1. monoclinic Nb2PtSi2 (C2/m), gold substituting for platinum (Au_Pt), 1/6 substitution: HSE12 density of states within about 0.4 eV of the Fermi energy 0.275 states/eV per atom
2. orthorhombic Mg2Rh3Si (Cmmm), neutral antisite silicon on the magnesium sublattice (Si_Mg) (next to 2 Mg, 8 Rh and 4 Si), calculated in a cell of 36 atoms: PBEsol density of states within about 0.4 eV of the Fermi energy 0.213 states/eV per atom